Calculated properties

When a free-standing (011) film of 8 cation layers cut from polar orthorhombic (Pca21) ZrO2 (polar axis c, with 1 × (3 O replaced by 2 N) on each face per 38 Å² cell) is calculated with r2SCAN+rVV10 (remark: not checked against measurements), the vacuum level at the polarization's positive face minus that at its negative face is -0.56 eV.

When the complex formed by substitutional Ag on the Zn site and substitutional In on the Zn site in wurtzite ZnO (charge 0) is calculated with r²SCAN (remark: such values missed their lab check), the initial-state O 1s binding-energy shift from the perfect crystal (one atom 1.4 Å from the defect's centre) is -0.07 eV, the initial-state O 1s binding-energy shift from the perfect crystal (one atom 2.3 Å from the defect's centre) is 0.55 eV, the initial-state O 1s binding-energy shift from the perfect crystal (mean over 2 atoms 2.7 Å from the defect's centre) is -0.53 eV, the initial-state O 1s binding-energy shift from the perfect crystal (mean over 2 atoms 3.3 Å from the defect's centre) is 0.47 eV, the initial-state O 1s binding-energy shift from the perfect crystal (one atom 3.8 Å from the defect's centre) is -0.52 eV and the initial-state O 1s binding-energy shift from the perfect crystal (one atom 4.6 Å from the defect's centre) is 0.26 eV.

When a surface N atom (bonded to 3 H and Si; donating an H bond to Br, donating an H bond to N; 0.1 Å below the adsorbate-free surface's top heavy atom) beside reacted HBr (split into Br (with no bond to the surface) and H (on N)) on α-cristobalite SiO2(101) with 4.9 NH2 per nm² (coverage 0.61 per nm²) is calculated with r2SCAN on r2SCAN+rVV10 geometries (remark: one of several forms of this termination; the surface is metastable, as it has a lower form; other products may be lower), the Bader charge of N (ground state) is -1.54 e and the Bader charge of N (with the core hole, counting its charge) is -1.47 e.

When a metal with a share of the trapped electrons at an O vacancy (charge 0) in amorphous oxide with a metal composition of In:Ga:Zn = 1:3:6 is calculated with r2SCAN ΔSCF (remark: not checked against measurements; a learned potential made the glass; some sites may ionize in a larger cell; some sites include a lasting rearrangement of the glass), the core-level Zn 2p binding-energy shift (relative to its element's mean in the defect-free film, highest of 24 sites where that is Zn) is 0.44 eV and the scatter (1σ) of the core-level Zn 2p binding-energy shift (over 24 sites where that is Zn) is 0.24 eV.

We ran LAK on r2SCAN geometries on an In atom (neighbours O at 2.10, 2.11, 2.16, 2.25 and 2.31 Å; H at 2.02 Å; nearest metal In at 3.23 Å; 2.02 Å from the defect) at an O vacancy holding one H (charge +1; as H on metal; the missing O was bonded to 4 In; nearest metals In at 2.1 Å, In at 2.2 Å, In at 2.2 Å, In at 2.4 Å and In at 3.8 Å) in a-In-Zn-O (cation ratio In:Zn = 5:1) (remark: such values missed their lab check, which had only other elements; a learned potential made the glass; includes a lasting rearrangement of the glass) and found that its quadrupole coupling C_Q of ¹¹⁵In is 151 MHz and its field-gradient asymmetry η is 0.76.

We ran optB88-vdW//rev-vdW-DF2 on the dissociation of SiH3CH3* into CH3* and SiH3* on the Si-terminated NbSi2(10-12) slab precovered by CH3O at 7.8 per nm² (1.53 nm² cell) (remark: the same calculation in rev-vdW-DF2 missed its lab check on clean surfaces' barriers; the surface itself rearranges; an adsorbed state may be short-lived; the layer rearranges into a higher form than its reference, and a lower one may exist; only an estimate, as no saddle converged) and found that its activation barrier from the adsorbed reactant is 2.47 eV.

When the reaction CH3* → CH2* + H* (decomposition of an adsorbed fragment; the group's H moves to a surface Ge atom that is three or more bonds from its site) at the two atoms of one dimer (Ge-CH3 and Ge-H) on Ge(001)-(2×1), bare except at the reaction site (2.56 nm² cell) is calculated with r2SCAN+rVV10 (remark: other bonds change too), the zero-point correction to the reaction energy is -0.09 eV.

We ran r²SCAN on an O vacancy holding one H in amorphous In-Ge oxide (In:Ge = 5:1) (mean over sites, Fermi level at the conduction band minimum, against ½O2 and ½H2) (remark: a learned potential made the glass; not checked against measurements; some of its traps are shallow in r2SCAN, and may ionise in a larger cell) and found that its formation energy (charge -1) is 4.85 eV.

When a substitutional La dopant in Os (P63/mmc, hexagonal) is calculated with optB86b-vdW on r2SCAN geometries (remark: not checked against measurements; may not be converged with the cell's size), the solution energy (against bulk La) is 4.29 eV.

When an O atom (neighbours Zn at 1.95 Å (which has 4 O), Zn at 1.96 Å (4 O), In at 2.10 Å (3 O), In at 2.51 Å (5 O); 2.86 Å from the defect) at an O vacancy (charge 0; the missing O was bonded to 1 In and 2 Zn; nearest metals In at 1.2 Å, Zn at 1.8 Å, Zn at 1.8 Å, In at 3.4 Å and Zn at 3.5 Å) in a-In-Zn-O (cation ratio In:Zn = 1:1) is calculated with r²SCAN (remark: such values missed their lab check; a learned potential made the glass; the sign means little, as η is near 1), the quadrupole coupling C_Q of ¹⁷O is -2.36 MHz and the field-gradient asymmetry η is 0.96.

When an O atom (bonded to 3 Ga at 1.83 to 1.88 Å) in a-Ga-Zn-O (cation ratio Ga:Zn = 1:2) (defect-free, quenched sample 3) is calculated with r2SCAN with semicore states (remark: such values missed their lab check; a learned potential made the glass), the quadrupole coupling C_Q of ¹⁷O is 5.25 MHz.

We ran binary-encounter-Bethe (BEB) theory on G0W0 levels//ωB97X-D3(BJ) on gaseous SnMeI3 (name: triiodo(methyl)tin) (remark: not checked against measurements) and found that its total electron-impact ionization cross section at 70 eV is 23.2 Å², its total electron-impact ionization cross section at 100 eV is 21.2 Å², its total electron-impact ionization cross section at 200 eV is 15.3 Å², its total electron-impact ionization cross section at 500 eV is 8.35 Å² and its total electron-impact ionization cross section at 1000 eV is 4.91 Å².

We ran r²SCAN on substitutional Bi on the Al site in Al3Ni2 (P-3m1, trigonal) (the lowest of the inequivalent sites) (remark: not checked against measurements) and found that its solution energy (against bulk Bi and bulk Al) is 2.07 eV.

When the band of the C-C stretch of CH bonded to two C (mixed with the bend of CH bonded to two C; the 3rd highest in wavenumber of 4 such; one mode per cell) at the reacting site after the step Si-H* + SiPh(OMe)3 → Si-SiPh(OMe)2* + MeOH on Si(100)-(2×1), with one H on each dimer atom (1.2 nm² cell) is calculated with r2SCAN+rVV10 (remark: the product may have lower forms), the mean length of the stretching bonds is 1.399 Å, the Cartesian force constant between the bond's two atoms (along the bond) is 30.7 eV/Å² and the share of the named motion in the band is 57 %.

When the reaction HBr(g) → HBr(surface, split or whole) on initially bare rutile SnO2(110) surface at HBr coverage of 2.3 nm⁻² (1.29 nm² cell) is calculated with r2SCAN+rVV10 (remark: not checked against measurements; sensitive to the slab's thickness), the mean reaction energy (from zero up to this coverage) is -2.59 eV and the mean reaction energy (from 1.6 per nm² up to this coverage) is -2.49 eV.

When Cu_In with added H near the a-HfO2/a-In2O3 interface (3.2 Å into the amorphous In2O3 from interface 1) is calculated with r²SCAN (remark: one site in one model; includes a wider rearrangement of the stack; its depth differs with its charge; not checked against measurements), the binding energy (positive if bound) relative to a free H atom (charge +3 before and after) is 5.34 eV, the binding energy (positive if bound) relative to a free H atom (charge +2 before and after) is 3.75 eV, the binding energy (positive if bound) relative to a free H atom (charge +1 before and after) is 5.21 eV, the binding energy (positive if bound) relative to a free H atom (charge 0 before and after) is 4.12 eV, the binding energy (positive if bound) relative to a free H atom (Fermi level at mid-gap of amorphous In2O3) is 4.53 eV and the binding energy (positive if bound) relative to a free H atom (Fermi level at the CBM of amorphous In2O3) is 4.12 eV.

We ran PBE0-D3(BJ)/SMD//B3LYP-D4 with no outer waters on the aqueous conversion of [Ba(C3H2O4)(OH)(H2O)5]⁻ (distorted capped trigonal prismatic, singlet, ligand bound by 1 carboxyl O) to [Ba(C3H2O4)(OH)(H2O)3]⁻ (pentagonal bipyramidal, singlet, ligand bound by 3 carboxyl O) (balanced by liquid water; ligand, in any protonation state: malonate) (remark: not checked against measurements) and found that its standard Gibbs energy change at 25 °C is -1.0 kJ/mol.

When an O atom (bonded to 3 Ga at 1.79 to 2.02 Å) in a-Ga-Zn-O (cation ratio Ga:Zn = 2:1) (defect-free, quenched sample 6) is calculated with r2SCAN with semicore states (remark: such values missed their lab check; a learned potential made the glass), the quadrupole coupling C_Q of ¹⁷O is 5.20 MHz.

We ran r2SCAN+rVV10 on Hf(NMe2)4 adsorbed on Pt(111), with a quarter layer of O in fcc hollows (2×2) (coverage 0.94 per nm², intact) (remark: partly dissociated, with a bond stretched by over 18%; at best metastable, as a reacted form is lower in r2SCAN+rVV10; a bond of the surface opens) and found that its deformation energy of the surface is 2.82 eV, its deformation energy of the adsorbate is 3.64 eV, its interaction energy of the deformed adsorbate and surface is -9.68 eV and its nonlocal dispersion term of the adsorption energy is -1.34 eV.

When a lattice Mo atom given an initial recoil energy in MoS2 (2H polytype, bonded to 6 S, 150-atom cell at 0 K, at r2SCAN+rVV10's lattice, kicked along [-0.32 1 -0.68 -0.47], 16° from pointing at a bonded neighbour, on a line that passes 0.7 Å from the S atom 2.3 Å ahead) is calculated with r2SCAN molecular dynamics, the greatest kinetic energy of any other atom (after a recoil of 24.8 eV) is 10.5 eV.

We ran rev-vdW-DF2 on the dissociation step Ir(CH2CHCH2)3(ad) → Ir(CH2CHCH2)2(ad) + CH2CHCH2(ad) on Ir(111) precovered with 1.9 × 10¹⁴ CH2CHCH2/cm² (1.61 nm² cell) (remark: this method missed its lab check on clean surfaces' barriers) and found that its activation barrier from the adsorbed reactant is 0.60 eV.

We ran DFT-LDA on the polar Pca2₁ phase of Hf0.5Zr0.5O2 with 18.8 cat.% Ho and compensating vacancies on 4.69% of O sites (stress-free, one quasi-random Hf13Zr13Ho6O61 cell, single domain, axis 1 the long one and 3 along the polarization as counted from fluorite) (remark: not checked against measurements; the polar phase is strongly distorted; a more distorted form of the stress-free polar phase is lower; functionals disagree widely) and found that its piezoelectric constant e33 is 0.57 C/m².

When substitutional Tc on the Si site in β-Si3N4 (charge -2, spin 1/2, about C1 symmetry, nucleus: Si with 4 N at 1.65 to 1.76 Å, 3.03 Å from the atom with the most spin) is calculated with r2SCAN on HSE06 geometries (remark: the isotropic part lacks core polarization), the isotropic ²⁹Si hyperfine coupling a is -36.6 MHz and the axial ²⁹Si hyperfine coupling b (A∥ = a + 2b) is -1.31 MHz.

When interstitial oxygen in amorphous indium gallium zinc oxide (In:Ga:Zn = 2:1:1) (at a site where it rests at charge 0 as a peroxide ion, with O bonded to Ga at 2.05 Å, In at 2.49 Å, In at 2.60 Å, and O bonded to In at 2.15 Å, In at 2.21 Å) is calculated with DD-PBE0 (remark: a learned potential made the glass; not checked against measurements, and a related check on crystals missed; a single hole may be bound too weakly; one site in one model; includes a lasting rearrangement of the glass; a lower form of another sort isn't counted), the transition level below conduction band (0/-1) is 0.35 eV and the transition level above valence band (0/-1) is 2.80 eV.